Simulation summary

Cs2PbSnI5Cl (Pmmm) | PBE | mean distance from I to its 2 nearest neighbours 3.153 Å
BeIBr (Ima2) | PBE+D3(BJ) | mean distance from I to its 2 nearest neighbours 2.409 Å
ordered BiI0.5Br0.5 (C2/m) | r2SCAN+D3(BJ) | mean distance from I to its 2 nearest neighbours 3.110 Å | mean distance from Br to its 2 nearest neighbours 2.929 Å